| Crystal | Symmetry | System | Functional | Result |
|---|---|---|---|---|
| TiHfCSi | Pm, no. 6 | +3% (100) biaxial strain | LDA | electronic density of states near the Fermi level (within about 0.2 eV) 0.409 states/eV per atom |
| InZn2Sb2 | I4/mmm, no. 139 | -1.2% (110) biaxial strain | LDA (VWN) | electronic density of states near the Fermi level (within about 0.2 eV) 0.343 states/eV per atom |
| NiAs-type SnIr | - | at 12 GPa | SG4 | electronic density of states near the Fermi level (within about 0.2 eV) 0.360 states/eV per atom; mean Fermi speed 8.408 10⁵ m/s |
| Hf2S | P63/mmc | +0.75% shear strain between [0001] and [11-20] | r²SCAN+SOC | electronic density of states near the Fermi level (within about 0.2 eV) 0.444 states/eV per atom |